* rhombohedral GaV<sub>2</sub>N (space group R3m, No. 160): r²SCAN CIELAB lightness L* 74, CIE a* 0.00, b* 1, CIELAB chroma 1
* monoclinic ZnAu<sub>6</sub>PtBa<sub>2</sub> (space group C2/m, No. 12): r²SCAN CIELAB lightness L* 75, CIE a* 1, b* 1, CIELAB chroma 1
* CaAcRhZn (space group Amm2): r²SCAN CIELAB lightness L* 78, CIE a* 1, b* 0.00, CIELAB chroma 1
* trigonal Ga<sub>2</sub>Cu<sub>3</sub>Ni<sub>4</sub> (space group P-3m1, No. 164): r²SCAN CIELAB lightness L* 80, CIE a* 1, b* 8, CIELAB chroma 8
* monoclinic Sn<sub>3</sub>GaIn (space group P2<sub>1</sub>/m, No. 11): r²SCAN CIELAB lightness L* 92, CIE a* 0.00, b* 0.00, CIELAB chroma 0.00
* tetragonal Pt<sub>2</sub>VTa (space group P4/mmm, No. 123): r²SCAN CIELAB lightness L* 81, CIE a* -1, b* 4, CIELAB chroma 4
* tetragonal PdTa<sub>2</sub> (space group P4/nmm, No. 129): r²SCAN CIELAB lightness L* 79, CIE a* 0.00, b* 1, CIELAB chroma 1
* hexagonal SnPd<sub>2</sub>Ca (space group P6<sub>3</sub>/mmc, No. 194): r²SCAN CIELAB lightness L* 76, CIE a* -1, b* 15, CIELAB chroma 15
* La3Ag4Ga4 (space group Immm): r²SCAN CIELAB lightness L* 76, CIE a* -2, b* 7, CIELAB chroma 7
* orthorhombic IrNiWV (space group Pmmm, No. 47): r²SCAN CIELAB lightness L* 84, CIE a* -1, b* 2, CIELAB chroma 2
* tetragonal YSbTe (space group P4/nmm, No. 129): r2SCAN+rVV10 CIELAB lightness L* 64, CIE a* 5, b* -9, CIELAB chroma 10
* hexagonal InBiO<sub>2</sub> (space group P6<sub>3</sub>/mmc, No. 194): r²SCAN CIELAB lightness L* 66, CIE a* 19, b* -14, CIELAB chroma 24
* tetragonal ThSiTe (space group I4/mmm, No. 139): r2SCAN+rVV10 CIELAB lightness L* 69, CIE a* -1, b* -8, CIELAB chroma 8
* tetragonal SnNb<sub>2</sub>Ta (space group P4<sub>2</sub>/mmc, No. 131): r²SCAN CIELAB lightness L* 79, CIE a* 0.00, b* 2, CIELAB chroma 2
* monoclinic Sc<sub>3</sub>Te<sub>2</sub>Se<sub>2</sub> (space group C2/m, No. 12): r2SCAN+rVV10 CIELAB lightness L* 62, CIE a* -2, b* -4, CIELAB chroma 5
* monoclinic Al<sub>2</sub>NiLa<sub>8</sub> (space group C2/m, No. 12): r²SCAN CIELAB lightness L* 84, CIE a* 0.00, b* 0.00, CIELAB chroma 0.00
* Nb2FeSi2 (space group Immm): r²SCAN CIELAB lightness L* 76, CIE a* 2, b* 1, CIELAB chroma 2
* hexagonal Mo<sub>3</sub>BaTe<sub>3</sub> (space group P6<sub>3</sub>/m, No. 176): r2SCAN+rVV10 CIELAB lightness L* 70, CIE a* -1, b* -2, CIELAB chroma 3
* tetragonal In<sub>12</sub>YCa<sub>3</sub> (space group P4/mmm, No. 123): r²SCAN CIELAB lightness L* 92, CIE a* 0.00, b* 2, CIELAB chroma 2
* tetragonal AgPd<sub>9</sub>La<sub>2</sub> (space group P4/mmm, No. 123): r²SCAN CIELAB lightness L* 74, CIE a* 0.00, b* -3, CIELAB chroma 3
* orthorhombic AlCoFeSi (space group Pmmm, No. 47): r²SCAN CIELAB lightness L* 73, CIE a* 0.00, b* 4, CIELAB chroma 4
* tetragonal In<sub>15</sub>Mg<sub>4</sub>Sr (space group P4/mmm, No. 123): r²SCAN CIELAB lightness L* 95, CIE a* 0.00, b* 1, CIELAB chroma 1
* YTaN2 (space group Pnma): r²SCAN CIELAB lightness L* 72, CIE a* 4, b* 10, CIELAB chroma 11
* orthorhombic AuPdYCa (space group Amm2, No. 38): r²SCAN CIELAB lightness L* 78, CIE a* -9, b* 6, CIELAB chroma 10